DFT results

Task: estimate the r²SCAN result for a Si-for-Ge substitution adjacent to a Ge vacancy defect (Si_Ge–Vac_Ge) in rutile GeO2 (global-minimum configuration found for each charge state) (remark: the supercell may bias an open shell's anisotropy; not checked against measurements).
Answer: slope of the formation energy with tensile biaxial strain in the (001) plane (charge -2, Fermi level at the valence band top) -101 meV/%, slope of the formation energy with tensile strain under uniaxial stress along [100] (charge -2, Fermi level at the valence band top, minimum over orientations) -38 meV/% and slope of the formation energy with tensile strain under uniaxial stress along [100] (charge -2, Fermi level at the valence band top, maximum over orientations) -16 meV/%

Q: What does r²SCAN+rVV10 give for an α-PbO2-type TiO2 supercell (16 formula units) containing 1 Al_Ti and 1 F_O substitutional defects (stress-free, lowest-energy arrangement identified) (remark: this method missed its lab check; these methods wrongly put other TiO2 phases below rutile; the α-PbO2-type cell's phonons weren't tested)?
A: The energy relative to the rutile phase is -16.3 meV per formula unit.

Task: estimate the LAK with a full core hole on r²SCAN geometries result for an O atom (of a hydroxyl; neighbours Ga at 1.86 Å (which has 4 O), Ga at 1.90 Å (4 O); H at 1.033 Å; 1.03 Å from the defect) at interstitial H (charge +1; as a hydroxyl; nearest metals Ga at 2.3 Å, Ga at 2.3 Å, Zn at 2.5 Å, In at 2.9 Å and In at 3.0 Å) in amorphous InGaZnO4 of low density (5.53 g/cm³) (remark: such values missed their lab check; a learned potential made the glass; includes a lasting rearrangement of the glass).
Answer: shift of the onset of the O K-edge absorption (relative to the same atom without the defect) 1.60 eV and shift of the centroid of the O K-edge absorption (relative to the same atom without the defect) 0.87 eV

Q: What does r²SCAN ΔSCF on r²SCAN+rVV10 geometries give for a surface Si atom (bonded to H, Si and Ge, and to Si of the adsorbate; 0.1 Å above the adsorbate-free surface's top heavy atom) beside reacted SiF2 (inserted into a surface Ge-Si bond) on H-terminated Si0.5Ge0.5(100)-(2×1) (one H per dimer atom) (θ = 0.82 nm⁻²) (remark: its lab check passed, but had no case like this; one random arrangement of the alloy; other products may be lower)?
A: The core-level Si 2p3/2 binding energy (from the vacuum level of the adsorbate-free surface, calibrated to one measured line) is 104.12 eV, the core-level Si 2p3/2 binding-energy shift (relative to the substrate's own line) is 0.16 eV, the initial-state part of the Si 2p3/2 shift (relative to the substrate's own line) is -0.21 eV and the final-state (screening) part of the Si 2p3/2 shift (relative to the substrate's own line) is 0.37 eV.